DFT results

According to r2SCAN, SrHfP2O8 (P-3m1) has a reciprocal of the direction-averaged inverse hole effective mass of 2.125 mₑ.

According to r2SCAN, ordered Ga0.5Al0.5N (Pmn2_1) ((001) biaxial strain, ε = -4.5%) has a lattice parameter a of 3.004 Å, a lattice constant b of 5.204 Å, a cell length c of 5.202 Å, a ρ of 5.094 g/cc, an average distance from each atom to its closest neighbor of 1.849 Å and a shortest Ga–neighbor distance in the first coordination shell of 1.888 Å.

According to PET-OMAD-S (machine-learned potential), La2SSe2 (Immm) (remark: without LO-TO splitting) has an ω_max(Γ) of 239 cm⁻¹.

At the r2SCAN level, VZr2N (Immm) shows an electron-phonon mass enhancement parameter λ of 0.600 and an electronic MFP λ_e (T = 300 K) of 2.411 nm.